Simulation summary

Task: estimate the rVV10 result for GeH2Br2 (C2/c) (remark: doubtful).
Answer: hole mass (harmonic mean over directions) 1.823 m_e

Task: estimate the r2SCAN+rVV10 result for CuSn3O4 (P4mm) (-2% biaxial strain in the (001) plane).
Answer: density of states within about 0.4 eV of the Fermi level 0.161 states/eV per atom, energy relative to the unstrained cell 10.18 meV/atom and mean in-plane stress, positive in tension -4.922 GPa